{"compound": "Ga2AlP2Sb", "space_group": "P3m1", "method": "PBE", "remark": "doubtful: it includes the strain energy of another functional's geometry", "formation energy from the elements [eV/atom]": -0.32}
{"compound": "Cd2MgC3N6", "space_group": "C2/m, monoclinic", "method": "rVV10", "remark": "doubtful: it includes the strain energy of another functional's geometry", "formation energy from the elements [eV/atom]": -0.25}